DFT results

Tl3YBi2Se6 (C2/m); r²SCAN + spin-orbit coupling; energy separation of the spin-split valence bands 0.00 meV; valence-band spin-splitting coefficient α 0.00 eV Å; CB spin splitting 0.00 meV; spin-splitting coefficient α for conduction electrons 0.00 eV Å
CrV₂Te₄ (#8); DFT (r2SCAN); unsigned on-site spin magnetic moment (Cr, w/ SOC) 3.34 Bohr magnetons; unsigned on-site spin magnetic moment (V, w/ SOC) 2.31 Bohr magnetons; unsigned on-site spin magnetic moment (Te, w/ SOC) 0.16 Bohr magnetons; total spin moment M_spin with spin–orbit coupling (SOC) 8.06 μB per formula unit
C28H26N4O4 (P-1); r²SCAN+rVV10; H–O nearest-neighbor distance 1.03 angstrom; C–H nearest-neighbor distance 1.08 angstrom; C–O nearest-neighbor distance 1.22 angstrom; C–N nearest-neighbor distance 1.29 angstrom; closest C–C contact distance 1.38 angstrom
CsPb₂MoF₈ (#2); r²SCAN+U; electron DOS effective mass 0.90 mₑ; 300 K effective density of conduction-band states N_C 2.1e+19 cm⁻³; CB1–CB2 separation within the CBM spin channel 0.47 eV; density of states effective mass of holes 18 mₑ; effective DOS N_v (T = 300 K) 1.9e+21 cm⁻³; E(VB) − E(VB−1) in the spin channel of the valence-band maximum 0.12 eV
PbZn2Br6 (C2/c); r²SCAN+rVV10; electric field gradient V_zz at Pb 6.95 ×10²¹ V/m²; EFG asymmetry (Pb) 0.46; electric field gradient V_zz at Zn 1.01 ×10²¹ V/m²; EFG asymmetry (Zn) 0.49; magnitude of e²qQ/h at the Zn site 2.99 MHz; position of the highest-frequency peak in the zinc NQR spectrum 0.859 MHz
AuO (#15); DFT (r2SCAN); single-crystal elastic constant C44 43.3 GPa; single-crystal elastic constant C55 43.9 GPa; single-crystal elastic constant C66 9.6 GPa; single-crystal elastic constant C15 19.7 GPa; single-crystal elastic constant C25 2.3 GPa; single-crystal elastic constant C35 -12.6 GPa
ScAgIn (P-62m); DFT (r2SCAN); G-modulus 44.1 GPa; Young's modulus of elasticity 113 GPa; negative ratio of transverse to axial strain 0.28; crystallographic density D_x 7.19 g/cc; hydrostatic bulk modulus 85.3 GPa; A^U 1.1
HfZn₂Al₃ (#65); DFT (r2SCAN); imaginary part of the dielectric constant due to interband transitions at 0.5 eV 27; imaginary part of the dielectric constant due to interband transitions at 0.75 eV 22; imaginary part of the dielectric constant due to interband transitions at 1 eV 24; imaginary part of the dielectric constant due to interband transitions at 1.25 eV 30; imaginary part of the dielectric constant due to interband transitions at 1.5 eV 31; imaginary part of the dielectric constant due to interband transitions at 2 eV 35
Al₂PuCmO₆ (#8); r²SCAN+U; electric field gradient V_zz at Al 0.27 ×10²¹ V/m²; EFG asymmetry (Al) 0.12; magnitude of e²qQ/h at the Al site 0.961 MHz; position of the highest-frequency peak in the aluminum NQR spectrum 0.287 MHz
Co2PdP (Cmcm); DFT (r2SCAN); optical absorption per unit volume of a small spherical particle in water between 400 and 700 nm 17 μm²/μm³; optical absorption per unit volume of a small spherical particle in water between 700 and 1350 nm 4.8 μm²/μm³
BaHfTe3 (Pnma); r²SCAN shifted to the HSE06 gap + spin-orbit coupling; refractive index n (λ → ∞) 4.13; ε_∞ 17.1; refractive index at a wavelength of 589 nm 3.63; long-wavelength Δn 1.668; birefringence value (Δn) at λ = 589 nm 0.352; E_onset (direct absorption, α = 1/μm) 0.29 eV
Zr₂Co₃Zn (#166); DFT (r2SCAN); 4d-projected electron count per Zr site in the occupied bands 3.3; zirconium 4d band centre (filled states only, Fermi level at zero) -2.21 eV; 3d-projected electron count per Co site in the occupied bands 7.7; cobalt 3d band centre (filled states only, Fermi level at zero) -2.67 eV; 3d-projected electron count per Zn site in the occupied bands 9.9; zinc 3d band centre (filled states only, Fermi level at zero) -7.43 eV
PbNiOsO₆ (#149); r²SCAN+U; calculated bandgap energy 0.0 eV
Sc₆Ge₂AsSe₃ (#12); DFT (r2SCAN); magnitude of e²qQ/h at the As site 3.43 MHz; position of the highest-frequency peak in the arsenic NQR spectrum 1.98 MHz
BaCoTeO₆ (#5); r²SCAN+U shifted to the HSE06 gap; refractive index n (λ → ∞) 2.07; ε_∞ 4.28; refractive index at a wavelength of 589 nm 2.17; long-wavelength Δn 0.155; birefringence value (Δn) at λ = 589 nm 0.207; Abbe's number 12
CsBaVS4 (P21/m); r²SCAN+rVV10; energy above the ground-state hull 10 meV atom⁻¹; cohesive energy 4.55 eV/atom; crystallographic density D_x 3.62 g/cc